## WZnO₄ (P2₁/c)
DFT (r2SCAN) results
elastic constant C46: -55.5 GPa

## TiCr₂O₈ (C2/c)
r2SCAN+rVV10 results
elastic constant C46: -3.0 GPa

## Co4RhS8 (C2/m)
DFT (r2SCAN) results
elastic constant C11: 94.0 GPa
elastic constant C12: 73.8 GPa
elastic constant C13: 55.8 GPa
elastic constant C22: 179 GPa
elastic constant C23: 73.5 GPa
elastic constant C33: 202 GPa

## Y₂NS (R3̄m)
DFT (r2SCAN) results
elastic constant C11: 232 GPa
elastic constant C12: 69.7 GPa
elastic constant C13: 77.1 GPa
elastic constant C33: 218 GPa
elastic constant C44: 99.2 GPa
elastic constant C14: 18.6 GPa